DFT results

formula	case	theory	density of states within about 0.2 eV of the Fermi energy [states/eV per atom]	⟨vF⟩ [10⁵ m/s]	strain energy per atom [meV/atom]	τ [GPa]
fluorite-type NiSi2	under +4.5% shear between [110] and [001]	optB88-vdW	0.313	6.759	4.823	2.782